DFT results

- Ge2P2Te5 (space group P-3m1): rVV10 elastic stiffness constant C33 48.76 GPa, elastic stiffness constant C44 32.04 GPa, Poisson's ratio from the Hill-averaged bulk and shear moduli 0.231
- LaRh2Si2N (space group I4/mmm): hybrid DFT (HSE06) elastic stiffness constant C33 362.7 GPa, elastic stiffness constant C44 76.09 GPa, Poisson's ratio from the Hill-averaged bulk and shear moduli 0.300, longitudinal acoustic velocity (polycrystalline average) 6.345 km s⁻¹, vt (polycrystal) 3.390 km s⁻¹, elastic-constant Debye temperature TD 450.6 K
- TaMo8 (space group I4/mmm): DFT (PBEsol) elastic stiffness constant C33 494.9 GPa, elastic stiffness constant C44 110.7 GPa, Poisson's ratio from the Hill-averaged bulk and shear moduli 0.296, longitudinal acoustic velocity (polycrystalline average) 6.298 km s⁻¹, vt (polycrystal) 3.390 km s⁻¹, elastic-constant Debye temperature TD 451.4 K
- Y2VBiO8 (space group I-4m2): DFT (PBEsol) elastic stiffness constant C33 275.9 GPa, elastic stiffness constant C44 32.49 GPa, Poisson's ratio from the Hill-averaged bulk and shear moduli 0.352, longitudinal acoustic velocity (polycrystalline average) 5.759 km s⁻¹, vt (polycrystal) 2.752 km s⁻¹, elastic-constant Debye temperature TD 379.2 K
- Ti3GaN2 (space group P63/mmc): DFT (PBEsol) elastic stiffness constant C33 335.1 GPa, elastic stiffness constant C44 142.3 GPa, Poisson's ratio from the Hill-averaged bulk and shear moduli 0.226, longitudinal acoustic velocity (polycrystalline average) 7.999 km s⁻¹, vt (polycrystal) 4.758 km s⁻¹, elastic-constant Debye temperature TD 694.0 K
- TiTa2W3 (space group P-3m1): DFT (PBEsol) elastic stiffness constant C33 346.0 GPa, elastic stiffness constant C44 78.90 GPa, ħω_p (directional average) 6.299 eV, in-plane Drude plasma frequency 6.567 eV, c-axis Drude plasma frequency 5.726 eV, direction-averaged ρλ 6.404 10⁻¹⁶ Ω m²
- In6GaSb7 (space group R3m): DFT (PBEsol) elastic stiffness constant C33 82.21 GPa, elastic stiffness constant C44 19.12 GPa, Poisson's ratio from the Hill-averaged bulk and shear moduli 0.290, calculated Vickers hardness (empirical relation) 3.227 GPa, longitudinal acoustic velocity (polycrystalline average) 3.572 km s⁻¹, vt (polycrystal) 1.943 km s⁻¹
- BaLaZr2O5 (space group P4/mmm): DFT (PBEsol) elastic stiffness constant C33 190.3 GPa, elastic stiffness constant C44 54.11 GPa, Poisson's ratio from the Hill-averaged bulk and shear moduli 0.280, longitudinal acoustic velocity (polycrystalline average) 6.097 km s⁻¹, vt (polycrystal) 3.368 km s⁻¹, elastic-constant Debye temperature TD 452.7 K
- TiPdPt (space group P63/mmc): DFT (PBEsol) elastic stiffness constant C33 362.4 GPa, elastic stiffness constant C44 32.84 GPa, ħω_p (directional average) 4.477 eV, in-plane Drude plasma frequency 4.262 eV, c-axis Drude plasma frequency 4.880 eV, direction-averaged ρλ 10.29 10⁻¹⁶ Ω m²
- Hf2PtNiGe2 (space group R3m): CAM-B3LYP elastic stiffness constant C33 300.3 GPa, elastic stiffness constant C44 79.85 GPa, Poisson's ratio from the Hill-averaged bulk and shear moduli 0.280, longitudinal acoustic velocity (polycrystalline average) 4.872 km s⁻¹, vt (polycrystal) 2.691 km s⁻¹, elastic-constant Debye temperature TD 340.9 K
- Bi2O2Se (space group I4/mmm), at 2.5 GPa: DFT (PBEsol) elastic stiffness constant C33 143.2 GPa, elastic stiffness constant C44 27.43 GPa, Poisson's ratio from the Hill-averaged bulk and shear moduli 0.317, longitudinal acoustic velocity (polycrystalline average) 3.962 km s⁻¹, vt (polycrystal) 2.050 km s⁻¹, elastic-constant Debye temperature TD 261.9 K [measured: Bi2O2Se (I4/mmm) at ambient pressure: Poisson's ratio 0.36, longitudinal speed of sound 3.541 km/s, transverse speed of sound 1637 m/s]
- Pd5Sn7 (space group I4mm): hybrid DFT (HSE06) elastic stiffness constant C33 137.9 GPa, elastic stiffness constant C44 27.52 GPa, Poisson's ratio from the Hill-averaged bulk and shear moduli 0.342, longitudinal acoustic velocity (polycrystalline average) 4.009 km s⁻¹, vt (polycrystal) 1.965 km s⁻¹, elastic-constant Debye temperature TD 238.4 K